GGA-PBEsol run on Ba2 O10 Rh2 Sc4 Si2 Sr3 (space group I4/mmm) finished: density = 5.37 g/cm³, decomposition energy (negative if stable) = 11 meV per atom, electronic density of states at the Fermi level N(EF) = 0.13 per eV per atom
HSE run on Al4 Be4 Gd3 O16 Sc1 (space group Pm) finished: calculated bandgap energy = 6.25 eV
HSE06+D3 run on Sm2Mg2NiCuBi4 (space group P3m1) (remark: 4f moments left out) finished: net spin moment = 0.00 μB/atom
r²SCAN run on cubic perovskite SrTaO3 (space group Pm-3m), neutral O vacancy defect, in the oxygen-rich limit finished: formation energy = 5.86 eV